Calculated properties

According to a hydrogen-like model (on r2SCAN's band mass), the H(i) defect in tetragonal HgCuAgGeTe4 [#82] (remark: a hydrogen-like estimate) has a depth of the donor charge transition level from the CBM of 0.01 eV and a depth of the deepest CTL from the closest band edge of 0.01 eV.

According to a hydrogen-like model (on r2SCAN's band mass), the H(i) defect in tetragonal CdCuAgGeSe4 [#82] (remark: a hydrogen-like estimate) has a depth of the donor charge transition level from the CBM of 0.01 eV and a depth of the deepest CTL from the closest band edge of 0.01 eV.

According to r2SCAN, against HSE06's band edges, interstitial Co in Si2BAs [I-42d] has a depth of the donor charge transition level from the CBM of 0.11 eV and a depth of the deepest CTL from the closest band edge of 0.11 eV.

At the r2SCAN, against HSE06's band edges level, the H(i) defect in monoclinic BaAs2O6 [#15] shows a depth of the donor charge transition level from the CBM of 1.58 eV, a depth of the deepest CTL from the closest band edge of 1.58 eV, an acceptor charge transition level referenced to the VBM of 3.42 eV and an E_f(H_i⁺, E_F = E_VBM) of -2.38 eV.

According to r2SCAN, against HSE06's band edges, the Pd(Al) defect in cubic ordered In0.25Al0.75P [#215] has a depth of the donor charge transition level from the CBM of 1.75 eV, an acceptor charge transition level referenced to the VBM of 1.16 eV and a depth of the deepest CTL from the closest band edge of 1.16 eV.

At the r2SCAN, against HSE06's band edges level, the H(i) defect in tetragonal ordered Mg0.5Hg0.5SiP2 [#82] shows a depth of the donor charge transition level from the CBM of 0.61 eV, a depth of the deepest CTL from the closest band edge of 0.61 eV, an acceptor charge transition level referenced to the VBM of 1.59 eV and an E_f(H_i⁺, E_F = E_VBM) of 0.20 eV.

According to r2SCAN, against HSE06's band edges, the Pt(In) defect in monoclinic ordered In0.25Ga0.75N [#8] has a depth of the donor charge transition level from the CBM of 0.97 eV, an acceptor charge transition level referenced to the VBM of 2.03 eV and a depth of the deepest CTL from the closest band edge of 0.97 eV.

According to r2SCAN, against HSE06's band edges, the V(S) defect in tetragonal Al2GeS [#122] has a depth of the donor charge transition level from the CBM of 1.20 eV, an acceptor charge transition level referenced to the VBM of 1.26 eV and a depth of the deepest CTL from the closest band edge of 0.57 eV.

According to r2SCAN, against HSE06's band edges, the F(i) defect in triclinic InZn3AgS5 [#1] has a depth of the donor charge transition level from the CBM of 1.84 eV, an acceptor charge transition level referenced to the VBM of 0.57 eV and a depth of the deepest CTL from the closest band edge of 0.57 eV.

According to r2SCAN, against HSE06's band edges, interstitial Cu in Al4GeO8 [C2/m] has a depth of the donor charge transition level from the CBM of 1.33 eV, an acceptor charge transition level referenced to the VBM of 4.62 eV and a depth of the deepest CTL from the closest band edge of 1.66 eV.

According to r2SCAN+rVV10, against HSE06's band edges, the F(i) defect in orthorhombic SnHgAg2S4 [#31] has a depth of the donor charge transition level from the CBM of 0.83 eV, an acceptor charge transition level referenced to the VBM of 0.31 eV and a depth of the deepest CTL from the closest band edge of 0.31 eV.

At the r2SCAN, against HSE06's band edges level, the Fe(Ga) defect in beta-gallium sesquioxide shows a depth of the donor charge transition level from the CBM of 2.82 eV, an acceptor charge transition level referenced to the VBM of 3.99 eV, a depth of the deepest CTL from the closest band edge of 1.36 eV, a defect luminescence band maximum of 2.75 eV and a classical barrier for nonradiative carrier capture of 3.04 eV.

At the r2SCAN, against HSE06's band edges level, the C(i) defect in hexagonal dysprosium sesquioxide (remark: 4f levels left out) shows a depth of the donor charge transition level from the CBM of 3.15 eV, an acceptor charge transition level referenced to the VBM of 3.70 eV and a depth of the deepest CTL from the closest band edge of 2.60 eV.

According to r2SCAN, against HSE06's band edges, the Fe(i) defect in monoclinic CdCu2GeTe2S2 [#5] has a depth of the donor charge transition level from the CBM of 0.19 eV, an acceptor charge transition level referenced to the VBM of 0.85 eV and a depth of the deepest CTL from the closest band edge of 0.42 eV.

According to a hydrogen-like model (on r2SCAN+rVV10's band mass), the Cl(As) defect in trigonal Bi4As2S3 [#164] (remark: a hydrogen-like estimate) has a depth of the donor charge transition level from the CBM of 0.00 eV and a depth of the deepest CTL from the closest band edge of 0.00 eV.

At the a hydrogen-like model (on r2SCAN+rVV10's band mass) level, the Br(i) defect in TlI-type stannous sulfide (remark: a hydrogen-like estimate) shows a depth of the donor charge transition level from the CBM of 0.00 eV and a depth of the deepest CTL from the closest band edge of 0.00 eV.